## Tl₃AgTe₂ [P2₁/c]
GGA-PBEsol results
lattice constant a: 10.98 Å
lattice constant b: 7.428 Å
lattice constant c: 9.693 Å
density: 9.117 g/cm³
mean distance to the nearest neighbour: 3.019 Å
β of the conventional cell: 115.9 °

## WSeTe [Pmmn], sheet, 1 layer
r²SCAN results
calculated band gap: 1.33 eV

## Al₂InP₂As [I-4m2], (100) face, 8.0 Å thick
HSE results
ionization energy: 5.86 eV

## K2NiF4-type SnBa₂O₄, Pb-on-Sn substitution, substitution level 1/5
r²SCAN results
substitution energy: 2.79 eV

## Nb₆CN₂ [P-31m], (10-10) face, 18.4 Å thick
HSE results
work function: 3.53 eV

## Ag₅MgSr [I-4m2]
HSE results
calculated band gap: 0.00 eV

## MoTa₄, (001) thin film, approximately 8 Å thick, {100} in cubic notation, with zirconium replacing the outermost tantalum
LDA (VWN) results
remark: doubtful: a missing or small moment may come from starting with too little spin, or none
largest spin moment on one atom: 0.000 μB

## SnBa₄P [P4/mmm], (101) face, 18.2 Å thick
HSE results
work function: 1.69 eV

## Ni2In3 [P-3m1], Re substituting for Ni, 1 in 12
AM05 results
density of states within about 0.4 eV of the Fermi level: 0.438 states/eV per atom

## BiSn₂Sr₂ [Cmmm], (110) face, 4.4 Å thick
HISS results
work function: 3.45 eV

## VSrO₃ [P2₁/m], Bi-on-vanadium substitution, substitution level 1/6
GGA-PBEsol results
substitution energy: 3.97 eV

## Al₄YMg [Immm], (100) face, 6.7 Å thick
HSE results
calculated band gap: 0.00 eV

## Bi₂FeZr₃Hf₃ [P-62m]
LDA results
remark: doubtful: it includes the strain energy of another functional's geometry
energy of formation: -0.38 eV/atom

## zinc-blende BeS, Si-on-Be substitution, substitution level 1/27
r²SCAN results
lattice constant a: 4.913 Å
mean distance from the doped site to its 4 nearest neighbours: 2.421 Å
change in volume per atom: 2.500 %

## Pd₇Mn₃ [C2/m], (100) face, 6.8 Å thick
r²SCAN results
remark: not the ground state; doubtful: it includes the strain energy of another functional's geometry
surface energy: 1.63 J/m2

## LaSeO₃F [P2₁/m], (010) face, 11.1 Å thick
HSE results
remark: doubtful: the cells may differ in a second way, such as a distortion that only some of them made, so their differences needn't come from the stated change
calculated band gap: 5.52 eV

## AuO [P2₁/c], N-on-O substitution, substitution level 1/16
r2SCAN+D4 results
net spin moment of the cell: 1 μB
largest spin moment on one atom: 0.615 μB

## Ni₉TiZrY [R3m]
HISS results
density of states within about 0.4 eV of the Fermi level: 0.560 states/eV per atom
energy of mixing from YZr2Ni9 and YTi2Ni9 in the R-3m structure: -2.125 meV/atom

## NiPt₃Fe₄ [P4/mmm]
EAM (force field) results
lowest optical phonon at the zone centre (negative if imaginary): 54.42 cm⁻¹

## Co4Pt5Cu [P4/mmm]
WC results
density of states within about 0.4 eV of the Fermi level: 1.077 states/eV per atom
spin polarisation near the Fermi level: -51.43 %
largest spin moment on one atom: 1.939 μB

## InCaSrN [Cmcm], (110) face, 10.6 Å thick
HSE results
calculated band gap: 0.00 eV

## Ba2GeAs2 [P21/c], Si substituting for As (site 2 of 2), 1 in 16
r²SCAN results
substitution energy: 2.18 eV

## SnNiCoZr [F-43m], Ir-on-Co substitution, substitution level 1/8
GGA-PBEsol results
substitution energy: -0.29 eV

## Al₂ScSi₂ [P-3m1]
GGA-PBEsol results
volume: 18.1 Å³/atom